Crystal & Functional & Remark & Result \\
\hline
gas-phase dissociation ZnEtPh → ZnEt + Ph & r2SCAN-D4//ωB97X-D3(BJ) & not checked against measurements & BDE(0 K) 3.22 eV \\
CH3CH(CH3)OH/TiSi2(021) adsorption system (C49 phase, Si outermost layer, axes ordered a < c < b) & rev-vdW-DF2 & this method missed its lab check on binding energies & harmonic free energy of adsorption at 10 Pa and 200 °C 0.58 eV; harmonic free energy of adsorption at 10 Pa and 300 °C 0.83 eV; harmonic free energy of adsorption at 10 Pa and 400 °C 1.07 eV \\